Computed values

## NaBa3O2 (space group P21/m)
r²SCAN with the coupling to phonons results
remark: relaxed again into space group Cmcm
Sommerfeld coefficient γ in r2SCAN: 11.66 mJ/(mol K²)